Calculated properties

According to HSE, TaB [Cmcm] (+4.5% shear strain between [100] and [010]) has a lowest optical phonon at the zone centre (negative if imaginary) of 165.0 cm⁻¹. According to SG4, WC-type RuB (+1% biaxial strain in the (10-10) plane) has a density of states within about 0.2 eV of the Fermi level of 0.268 states/eV per atom, a mean Fermi velocity of 6.704 10⁵ m/s, an energy relative to the unstrained cell of 4.277 meV/atom and a mean in-plane stress, positive in tension of 6.946 GPa.